the reaction cyclo[CCCH2CH2CCCHCH]* → CCH2CH2CCCHCHC* on Ru(0001) was studied in harmonic transition-state theory on rev-vdW-DF2 (remark: this method missed its lab check on barriers), where its log10 k_fwd (s⁻¹) at 200 °C equals 8.0, its log10 k_fwd (s⁻¹) at 300 °C equals 8.9, its log10 k_fwd (s⁻¹) at 400 °C equals 9.5 and its base-10 logarithm of the reverse reaction rate constant in s⁻¹ at 300 °C equals 1.1.